Simulation summary

interstitial copper at the interface of GaAs grown on (110)-oriented germanium, incorporated dose: 1.46x10^14 at/cm2 | HSE (remark: another sort of site lies lower) | interstitial site energy in the bulk-like region of Ge, referenced to the main interfacial site: 0.01 eV | site energy w.r.t. the main interface site (substitutional, 1st Ge atomic layer): -0.17 eV | ΔE (interface interstitial minus main interface site): 0.00 eV | energy change on moving from the main interface site to an interstitial site in the interior of GaAs: 0.21 eV
largely disordered NbTl/HfSiO$_4$ interface, interfacial oxygen 7 nm⁻² | r²SCAN (remark: a learned potential made the glass) | Φ$_m$ of the separated electrode: 3.700 eV
tetragonal Nb$_3$B$_2$(100) on cubic BaF$_2$(110) | r²SCAN+rVV10 with HSE06 band edges (remark: this method failed a lab check: a barrier's change between two metals on one substrate) | E$_c$ − E$_F$ at the interface: 2.79 eV | E$_F$ − E$_v$ at the interface: 6.05 eV
CdZnTe$_2$(001) contacted by Lu | r²SCAN with HSE06 band edges (remark: this method failed a lab check: a barrier's change between two contacts on one III–V crystal; this method failed a lab check: a barrier's change between two nitrides or other such compounds on Si or Ge) | E$_c$ − E$_F$ at the interface: 0.28 eV | E$_F$ − E$_v$ at the interface: 1.20 eV
orthorhombic Ag$_2$GeO$_3$(001)/monoclinic TiS$_3$(10$\bar{1}$) stack | r²SCAN+rVV10 | ideal work of separation: 0.93 J/m^2 | shortest nearest-neighbour distance across the interface: 1.91 Å | interface dipole potential step ΔV: 0.80 eV
tetragonal CoPt(100)/orthorhombic Sc$_2$S$_3$(001) stack | r²SCAN+rVV10 | shortest nearest-neighbour distance across the interface: 2.40 Å | interface dipole potential step ΔV: 0.20 eV
film of Si$_{0.9}$Y$_{0.1}$O$_{1.95}$ on monolayer WS$_2$ | r²SCAN (remark: a learned potential made the glass; this method failed its lab check) | mass density of the insulator: 2.461 g cm⁻³ | gate dielectric optical permittivity ε$_{opt}$: 2.251
Ga(010) on HfO2(001) (tetragonal zirconia structure) | r²SCAN+rVV10 with HSE06 band edges | E$_c$ − E$_F$ at the interface: 1.67 eV
Mg(0001)/monolayer SnS | r²SCAN+rVV10 | unrelaxed work of separation W$_{sep}$: 0.539 J/m^2 | interface distance d: 2.904 Å | contact work function: 3.879 eV | sheet-induced vacuum level shift: -0.017 eV
cubic ZnGa$_2$O$_4$(100)/orthorhombic BaTiO$_3$(100) stack | r²SCAN+rVV10 | ideal work of separation: 1.89 J/m^2 | shortest nearest-neighbour distance across the interface: 1.84 Å | interface dipole potential step ΔV: -0.05 eV
P-4m2 InGaP2(001) [zincblende (100)] on Pa-3 SrN2O6(100) | r²SCAN+rVV10 | ideal work of separation: 0.36 J/m^2 | shortest nearest-neighbour distance across the interface: 2.52 Å | interface dipole potential step ΔV: -0.37 eV
Im-3m Cr(110) on F-43m TiNiSn(110) | r²SCAN+rVV10 with HSE06 band edges (remark: this method failed a lab check: a barrier's change between two metals on one substrate) | E$_c$ − E$_F$ at the interface: -0.05 eV | E$_F$ − E$_v$ at the interface: 0.64 eV
rhombohedral BaTiO$_3$(11$\bar{2}$0)/tetragonal ZnCN$_2$(110) stack | r²SCAN+rVV10 | ideal work of separation: 0.97 J/m^2 | shortest nearest-neighbour distance across the interface: 1.97 Å
hexagonal HfB$_2$(0001)/fcc Pt(111) stack | r²SCAN+rVV10 | ideal work of separation: 6.40 J/m^2 | shortest nearest-neighbour distance across the interface: 2.56 Å | contact potential difference (CPD): -1.05 eV
Si(111) contacted by Mo$_5$Si$_3$, with Hf segregation | r²SCAN | energy per unit interface area: 0.89 J/m^2
I-4 Zr3Te(110) on F-43m AlAs(110) | r²SCAN+rVV10 with HSE06 band edges (remark: this method failed a lab check: a barrier's change between two metals on one substrate) | E$_c$ − E$_F$ at the interface: 0.41 eV | E$_F$ − E$_v$ at the interface: 1.57 eV
fluorite-type NiSi$_2$(111)/rock-salt LuN(100) stack | r²SCAN+rVV10 | shortest nearest-neighbour distance across the interface: 1.83 Å | interface dipole potential step ΔV: 1.95 eV
hexagonal Na$_3$Sb(10$\bar{1}$1)/palmierite-type Ba$_3$P$_2$O$_8$(01$\bar{1}$5) stack | r²SCAN+rVV10 | ideal work of separation: 0.77 J/m^2 | shortest nearest-neighbour distance across the interface: 2.19 Å | interface dipole potential step ΔV: -0.50 eV
Ti2Pd on Si(111) | r²SCAN | energy per unit interface area: 0.05 J/m^2
F-43m BeS(110) on R3m GeTe(11-20) | r²SCAN+rVV10 | ideal work of separation: 0.24 J/m^2 | shortest nearest-neighbour distance across the interface: 2.62 Å | interface dipole potential step ΔV: 0.28 eV
Zr2Ga on 6H-SiC(000-1) | r²SCAN | energy per unit interface area: 0.99 J/m^2
NaCl-type ThGe(100)/cubic GaP(100) stack | r²SCAN+rVV10 (remark: this method failed a lab check: work of separation) | ideal work of separation: 1.42 J/m^2
β-Ga$_2$O$_3$($\bar{2}$01) contacted by NbC | r²SCAN | energy per unit interface area: 0.20 J/m^2
CuZn(110) on top of Ta$_2$O$_5$(111) | r²SCAN+rVV10 with HSE06 band edges | E$_c$ − E$_F$ at the interface: 1.27 eV